Computed values

MACE-MPA-0 (machine-learned potential) predicts that SrLaSn₄ (P2/m) has a V/N of 31.5 Å³/atom.